DFT results

| Compound | System | Functional | r(O–C) (newly formed bond, product) [angstrom] |
|---|---|---|---|
| α-cristobalite SiO₂(101) slab terminated with F at an areal density of 4.9 nm⁻² | etch step (*O)SiF3 + CF4(g) → *OCF3 + SiF4(g) (CF4 breaking the last Si-O back bond; once the site has reacted with 2 HF), 1.63 nm² slab model | r²SCAN+rVV10 | 1.35 |